interstitial H near the interfaces of the Si(001)/SiO2/HfO2 stack, 1.4 Å into the amorphous SiO2 from interface 1, the upper (001) face of Si against SiO2, bonded to 2 Si at charge +1, bonded to 1 Si at charge -1, Fermi level at the VBM of Si, against H2 molecules | r2SCAN meta-GGA (remark: one site in one model; its rebonding leaves an atom further out short of a bond; not checked against measurements) | E^f (q = 0): 1.02 eV | E^f (q = -1): 1.66 eV